HSE06+D3(BJ)//r²SCAN+rVV10 run on GaN(10-10)-supported Ru_4 cluster (bare support), putative global minimum, unreacted with the surface (remark: the same calculation in r2SCAN+rVV10 missed its lab check; a larger cell may hold a lower, longer shape; its magnetic state differs between methods) finished: Eb/n relative to isolated gas-phase atoms (positive = bound) = 3.84 eV, ΔE of fission into supported clusters of size 2 and 2 = 0.71 eV
rev-vdW-DF2 run on Nb_2/hydroxylated α-Al2O3(0001) with 15.3 μ-OH per nm², putative global minimum, unreacted with the surface (remark: the same calculation in r2SCAN+rVV10 missed its lab check; may include a change of the surface itself; rests on an intact structure that is metastable against reacting with the surface; the program warned about an electronic state) finished: Eb/n relative to isolated gas-phase atoms (positive = bound) = 3.46 eV
DFT (PBEsol) run on Sn_5 cluster supported on a MoSe2 monolayer, putative global minimum, unreacted with the surface (remark: the same calculation in r2SCAN+rVV10 missed its lab check; the program warned about an electronic state) finished: Eb/n relative to isolated gas-phase atoms (positive = bound) = 2.82 eV
r²SCAN+rVV10 run on 2-atom bismuth cluster adsorbed on θ-TaN(0001) whose next N sites are all filled by NH, putative global minimum, unreacted with the surface (remark: this method missed its lab check; the program warned about an electronic state; the slab's magnetism may be an artefact; an idealized termination) finished: Eb/n relative to isolated gas-phase atoms (positive = bound) = 1.39 eV
rev-vdW-DF2 run on 2-atom Ni nanocluster on the clean (10-10) face of wurtzite-type ZnO, putative global minimum, unreacted with the surface (remark: the same calculation in r2SCAN+rVV10 missed its lab check; the program warned about an electronic state) finished: Eb/n relative to isolated gas-phase atoms (positive = bound) = 3.07 eV
DFT (PBEsol) run on a 2-atom Sn cluster on monolayer h-BN, lowest form found, unreacted with the surface (remark: the same calculation in r2SCAN+rVV10 missed its lab check; the program warned about an electronic state) finished: Eb/n relative to isolated gas-phase atoms (positive = bound) = 1.50 eV